Computed values

SrCu3Ge4O12 [Im-3], +2% biaxial strain in the (001) plane; DFT (r2SCAN); V/N: 9.9 A^3/atom